* Al2O3(0001) (α phase, clean surface), surface Al atom (bonded to 3 O, and to N of the adsorbate; 0.3 Å above the adsorbate-free surface's top heavy atom) beside intact adsorbed SiH2(NMe2)2, adsorbed at an areal density of 0.73/nm²: r2SCAN ΔSCF on r2SCAN+rVV10 geometries (remark: its lab check passed, but had no case like this; partly dissociated, with a bond stretched by over 18%; its calibration, in a metal, may not carry over; a bond of the surface opens) Al 2p3/2 binding energy (referenced to the vacuum level of the adsorbate-free surface, calibrated to one measured line) 77.83 eV